Calculated properties

Q: What does LAK on r2SCAN geometries give for an In atom (bonded to 5 O; 3.98 Å from the defect) at an O vacancy (charge +2; the missing O was bonded to 1 Ga and 2 Zn; nearest metals Zn at 1.9 Å, Zn at 2.0 Å, Ga at 2.2 Å, Zn at 3.3 Å and Ga at 3.5 Å) in InGaZnO<sub>4</sub> in a low-density amorphous state at 5.24 g/cm³ (remark: such values missed their lab check, which had only other elements; a learned potential made the glass)?
A: The ¹¹⁵In C_Q is -150 MHz.